Simulation summary

compound  symmetry  functional  computed band gap [eV]
iron manganese germanide FeMn4Ge3  P4/mmm  rev-vdW-DF2  0.00